cubic PuAl3, neutral Pu on the Al site, cell size N_atoms = 32
functional: mTASK
remark: not the ground state
density of states within about 0.4 eV of the Fermi energy: 1.095 states/eV per atom
spin polarization near the Fermi level: 68.91 %
net spin magnetic moment per cell: 51.83 μ_B
largest local spin magnetic moment μ_spin: 5.856 μ_B